Simulation summary

The Bi_Si-Nᵢ complex in diamond cubic Si [Fd3̄m] (charge +2, Cs symmetry, local vibrational mode: the highest of 3) was studied in PBEsol at r²SCAN's lattice, where its ω_harm (64-site cell, 1 k-point) equals 886 1/cm.
Within PBEsol at r²SCAN's lattice, Nᵢ in α-quartz SiO₂ [P3₂21] (charge -1, C1 symmetry, local vibrational mode: the only one, mainly a stretch of O-N, in a phonon gap) (remark: its lab check passed, but had no case like this) is found to have an ω_harm of 997 1/cm.